Computed values

Calculations on the F_O–Hᵢ pair in monoclinic hafnium oxide (charge -1, spin 1/2, on the O site with 3 Hf at a mean 2.08 Å, about C1 symmetry, nucleus: Hf with 7 O at 2.05 to 2.22 Å, 4.08 Å from the atom with the most spin) with r²SCAN on HSE06 geometries (remark: hardly checked against measurements for such a metal; this charge is never the stable one; the orbital term is left out, and may be large; the isotropic part lacks core polarization) yield a ¹⁷⁷Hf isotropic hyperfine parameter a_iso of 18.1 MHz and a ¹⁷⁷Hf dipolar HFC A_dip (A∥ = A_iso + 2A_dip) of -0.82 MHz.